Calculated properties

r2SCAN gives the (1 1 2) facet of CaBe2Ge2-type UCo<sub>2</sub>P<sub>2</sub> (outermost layer Co, subsurface P) a work function Φ of 3.89 eV.